Simulation summary

| Compound | Space group | Case | Method | Remark | m_e* [m_e] |
|---|---|---|---|---|---|
| CN4SiSr2 | No. 12 | biaxially strained by -2.4% in the (001) plane | r2SCAN | - | 0.60 |
| GeHfMg2O6 | No. 146 | under uniaxial strain of +1.2% in the [0001] direction | HSE06 | - | 0.46 |
| BaCaClP | No. 160 | - | PBEsol | - | 0.48 |
| RhC6N6H3 | P-31m | on the lattice of CoC6N6H3 | HSE06 | doubtful | 2.41 |
| Sc4Ag4Te7Se | R3m | - | LDA | - | 0.55 |
| C4H9NO2Se | No. 2 | under uniaxial strain of -0.5% in the [010] direction | r2SCAN+D3(BJ) | doubtful | 2.12 |
| CdS7SeZn7 | No. 156 | - | PBEsol | - | 0.15 |
| Fe3Nb2Sn2 | No. 160 | - | PBEsol | - | 0.37 |
| BaCu2O8Sr | No. 1 | - | PBEsol | doubtful | 1.67 |
| Al2LaLuO6 | No. 123 | under 3 GPa pressure | HSE06 | - | 0.45 |
| C4H21NO6 | P21/m | - | r2SCAN+D3(BJ) | - | 0.86 |
| Ge3Se3SnTe | No. 6 | biaxially strained by +2.4% in the (001) plane | r2SCAN | - | 0.27 |
| Na2Se4SiZn | No. 82 | under 6 GPa pressure | r2SCAN | doubtful | 0.24 |
| C5H9NO6S | No. 2 | under uniaxial strain of -1.5% in the [001] direction | LDA | doubtful | 5.86 |
| F6GaTl | No. 148 | biaxially strained by +1.5% in the (0001) plane | TASK | - | 0.67 |
| I6In2RbY | No. 146 | - | HLE17 | doubtful | 3.83 |
| InSeCl | P3m1 | - | TASK | - | 0.76 |
| BrCaO6Rh | No. 149 | - | MS2 | - | 1.55 |
| C9H8BrNTe | No. 2 | - | rVV10 | - | 1.61 |
| Br6CdSbTl | No. 149 | - | LDA | - | 1.02 |
| Cl3Si | No. 148 | biaxially strained by -1.6% in the (0001) plane | HLE17 | - | 2.18 |
| PdSSr | No. 109 | - | r2SCAN | - | 0.14 |
| AuKO8Se2 | No. 2 | - | LDA | doubtful | 4.02 |
| C6H6In2F2O4 | No. 2 | under 2 GPa pressure | r2SCAN+D3(BJ)-ATM | - | 0.91 |